Computed values

According to r²SCAN, ScAgAl [P6_3/mmc] has an interband ε2 (3 eV) of 9.3 and an interband ε2 (5 eV) of 9.5.